Simulation summary

MgIr2Ga (P4/mmm) / DFT-r2SCAN / energy of formation: -0.51 eV per atom
YSc2GaO (P4/mmm) / DFT-r2SCAN / energy of formation: -1.60 eV per atom
Ca₂LaGaN (calcium lanthanum gallium nitride) (P4/mmm) / DFT-PBEsol / energy of formation: -0.76 eV per atom
ZrBiSe (zirconium bismuth selenide) (Immm) / DFT-HSE06 / energy of formation: -0.89 eV per atom
Cu-Co-Al compound CuCo₂Al₃ (P4/mmm) / DFT (LDA) (remark: doubtful: it includes the strain energy of another functional's geometry) / energy of formation: -0.51 eV per atom
Cs2KRbCa4Sb4 (I4mm) / DFT-r2SCAN / energy of formation: -1.01 eV per atom
ZrMoTi2Si4 (Pm) / optPBE-vdW / energy of formation: -0.58 eV per atom
Nb2VZn (P4/mmm) / RPA@r2SCAN / energy of formation: 0.00 eV per atom
LaAuZn₂Si (lanthanum gold zinc silicide) (Imm2) / PET-OMat-S (machine-learned potential) / energy of formation: -0.56 eV per atom
Sb₃InSe₂S₂Te₂ (Cm) / DFT (LDA) (remark: doubtful: it includes the strain energy of another functional's geometry) / energy of formation: -0.29 eV per atom
ScZrTi₂P₂ (scandium zirconium titanium phosphide) (I4mm) / rev-vdW-DF2 (remark: doubtful: it includes the strain energy of another functional's geometry) / energy of formation: -1.20 eV per atom
HgAg₂GeTe₄ (I4̄2m) / DFT-HSE06 / energy of formation: -0.19 eV per atom
cadmium hafnate (Cmcm) / DFT-PBEsol / energy of formation: -2.44 eV per atom
MgBa₂Te₂Cl₂ (I4/mmm) / DFT-r2SCAN / energy of formation: -1.97 eV per atom
AlGaMgSeSTe₂ (P1) / WC (remark: doubtful: it includes the strain energy of another functional's geometry) / energy of formation: -0.69 eV per atom
SrAl₂GaSi (strontium aluminum gallium silicide) (I4mm) / vdW-DF3-opt2 / energy of formation: -0.34 eV per atom
Mo6AlSn (Pm-3) / DFT (LDA) / energy of formation: -0.12 eV per atom
Cs₂SnP₂ (cesium tin phosphide) (Ibam) / DFT (LDA) / energy of formation: -0.43 eV per atom
Ti-Cu compound Ti₅Cu (Cmmm) / DFT-HSE06 / energy of formation: 0.07 eV per atom
Tl₂NaIrF₆ (thallium sodium iridium fluoride) (Fm3̄m) / DFT-HSE06 / energy of formation: -2.00 eV per atom
Pd3Sn2S2 (R-3m) / PET-OMat-S (machine-learned potential) / energy of formation: -0.45 eV per atom
MgHgC₄N₄S₄ (I4̄) / DFT-r2SCAN / energy of formation: -0.11 eV per atom
Ba₂Zn₂SiAl (P6̄m2) / mBEEF (remark: doubtful: it includes the strain energy of another functional's geometry) / energy of formation: -0.29 eV per atom
LaZrB4 (P6/mmm) / PET-OMAD-S (machine-learned potential) / energy of formation: -0.67 eV per atom